Formula & System & Theory & Remark & Result \\
\hline
Si(100)-(2×1), with one H on each dimer atom & etch step (*Si)2(*SiH)Si• + PF5(g) → (*Si)2(*SiH)SiF + PF4(g) (the dangling bond taking F from PF5), 1.18 nm² cell & HSE06-D3(BJ)//r2SCAN+rVV10 & its k-points omit Γ, so the gap may be too wide; other bonds change too & theoretical gap between the highest occupied and lowest unoccupied levels of the thin slab at the TS, including surface states 0.74 eV \\
(101) α-cristobalite SiO2 bearing 4.9 OCH3 groups per nm² & etch step (*O)3Si(OCH3) + HCl(g) → (*O)2SiCl(OCH3) + *OH (HCl breaking the Si-O back bond), A_cell = 1.63 nm² & HSE06-D3(BJ)//r2SCAN+rVV10 & - & theoretical Eg of the thin slab before reaction, surface states included 6.95 eV; highest occupied level of the slab relative to the vacuum level before reaction -7.59 eV; position of the slab's lowest empty level prior to reaction, with the vacuum level set to zero -0.64 eV; theoretical gap between the highest occupied and lowest unoccupied levels of the thin slab at the TS, including surface states 6.70 eV; theoretical band gap of the thin slab with adsorbed products, including surface states 6.87 eV \\